DFT results

Ta at the Σ11 (113)[11̄0] symmetric tilt grain boundary in bcc Mo (area per solute atom of 0.99 nm²) was studied in PBEsol (remark: only its sign in r2SCAN was checked against measurements), where its change in Griffith work of interfacial separation per solute atom (Rice-Wang, negative if embrittling), solute at the energetically preferred site on either fracture surface equals 0.47 eV.